According to DFT (r2SCAN), the 121Sb Mössbauer spectrum of FeBiSbO₆ [P-3] has a Sb isomer shift δ (vs. InSb) of 7.82 mm/s, a Mössbauer quadrupole coupling of antimony of -1.84 mm/s, a zz component of the Sb electric-field-gradient tensor in its principal axis system of 4.20 ×10²¹ V/m² and an electric field gradient asymmetry η at the antimony nucleus of 0.00.